## interfacial Ti in the Mo(110)/two-layer graphene coincidence supercell, solute density one per 1.12 nm², 16:22 coincidence cell, 6.2° rotation, graphene strained by -0.1% and -2.6%
rev-vdW-DF2 results
remark: not checked against measurements; an idealized interface, with no sites tried inside the graphene
segregation energy from a substitutional site in bulk Mo (negative if bound) (most stable site): -0.52 eV

## amorphous In-Ga-Zn-O (In:Ga:Zn = 2:3:1), O atom (bonded to 1 In and 2 Ga; to 2 In and 2 Ga without the defect; 2.95 Å from the defect) at an O vacancy (charge +2; the missing O was bonded to 1 In and 2 Ga; nearest metals Ga at 1.9 Å, In at 2.0 Å, Ga at 2.2 Å, In at 2.9 Å and Ga at 3.6 Å)
DFT (r2SCAN) results
remark: such values missed their lab check; a learned potential made the glass; includes a lasting rearrangement of the glass
quadrupole coupling C_Q of ¹⁷O: 4.30 MHz
field-gradient asymmetry η: 0.70

## aqueous In–P oxidation reaction between H2O2 and the In(OH)2(H2O)–PH2 molecular cluster model of InP, with 3 extra water molecules treated explicitly, 1 mol L⁻¹ etchant, oxidation via a multistep mechanism
ωB97M-V/SMD//B3LYP-D4 results
remark: this method missed its lab check; B3LYP-D4 and ωB97M-V disagree, so the saddle may be misplaced; probably too high, as this functional overestimates saddles with a long O-O bond; the metal has fewer neighbors than in many solids, so may react far more easily than its film; the metal may hold too few waters; ωB97M-V's barriers on metals are below measured ones
log10 of the Eyring rate per bond in s⁻¹ (25 °C, 1 mol/L of etchant): -9.0

## β-ZrF4(100) + 1 ZrF4 unit, ligand transfer F* + Zn(C2H5)2 → C2H5* + ZnF(C2H5), which hands C2H5 to the added Zr atom (originally bonded to 6 F), A = 1.54 nm² per surface cell
RPBE//r²SCAN+rVV10 results
remark: r2SCAN+rVV10 missed its lab check on barriers; a lower path may exist
activation barrier (from the adsorbed state): 0.53 eV
transition-state energy (relative to the separated reactants): 0.87 eV
reverse barrier (from the adsorbed products): 0.18 eV

## dissociation of adsorbed Pt(CH2CHCH2) into Pt* and CH2CHCH2* on Pt(111)
rev-vdW-DF2 results
Pt-C distance in the transition state (breaking bond): 2.51 Å
magnitude of the transition state's imaginary frequency (rigid slab): 116 cm-1
net Bader charge on the adsorbate in the transition state: 0.07 e
zero-point correction to the forward barrier: -0.05 eV

## bare GaN(10-10), N atom (bonded to 2 C and Ti; one of 2 alike) of intact adsorbed Ti(NMe2)4, coverage 1.01 per nm²
HSE06 ΔSCF on r²SCAN+rVV10 geometries results
remark: not checked against measurements; partly dissociated, with a bond stretched by over 18%
core-level N 1s binding-energy shift (relative to N bonded to 2 C and Ti in gaseous Ti(NMe2)4): 0.31 eV

## polar o-HfO2 with 3.12% of the cations replaced by Mg and 1.56% of the O sites left vacant as compensation, (001) film with ε_xx = ε_yy = +2% in the film plane, one Hf31MgO63 SQS supercell, homogeneous reversal via space group Pbcm, O atoms traversing the cation planes
r²SCAN+rVV10 results
volume per cation site (at the transition state): 33.01 Å³
calculated band gap (at the transition state): 3.69 eV

## bare (110) surface of NiAl, ordered monolayer of the alkyne C14H26 (R-C≡CH → RCC* + ½ H2, R = dodecyl)
BEEF-vdW on rev-vdW-DF2 geometries results
remark: this kind of calculation missed its lab check
packing density with the lowest energy per molecule (out of 3.46 and 4.33): 4.33 molecules/nm²

## CaF2(111), reaction Ca(PMe3)* + 2 F* → Ca vacancy + CaF2(PMe3)(g) at a top Ca atom (originally bonded to 7 F), 1.52 nm² cell
HSE06-D3(BJ)//r²SCAN+rVV10 results
remark: not checked against measurements
desorption energy of the etch product: 6.33 eV

## ordered Hf0.5Zr0.5O2 [Pc], nitrogen dopant on an oxygen site (N(O)), O position, neighbour shell 2 Hf + 1 Zr averaging 2.11 Å, spin moment 1 μB at q = 0, 0 μB at q = -1, metastable at q = -1
DD-r²SCAN results
remark: one charge is never the lowest (negative U); such values missed their lab check
relaxation energy (charge 0, from the geometry of charge -1): 1.27 eV
Huang Rhys factor (charge 0, from the geometry of charge -1): 35
effective phonon energy (charge 0, along the 0/-1 configuration coordinate): 32 meV
relaxation energy (charge -1, from the geometry of charge 0): 1.26 eV
Huang Rhys factor (charge -1, from the geometry of charge 0): 33
effective phonon energy (charge -1, along the 0/-1 configuration coordinate): 33 meV

## solid Sn(S2CNEt2)4, C2/c phase, molecular solid, 2 formula units in each primitive cell
rev-vdW-DF2 results
mean Sn-S bond length: 2.582 Å
shortest intermolecular S-H contact: 2.70 Å
shortest intermolecular C-H contact: 2.63 Å
shortest intermolecular H-H contact: 2.19 Å

## Ga2O3 (amorphous), O atom (bonded to 3 Ga at 1.83 to 2.03 Å), sample 5, generated by quenching, no defect introduced
DFT (r2SCAN) results
remark: such values missed their lab check; a learned potential made the glass
quadrupole coupling C_Q of ¹⁷O: 4.76 MHz
field-gradient asymmetry η: 0.49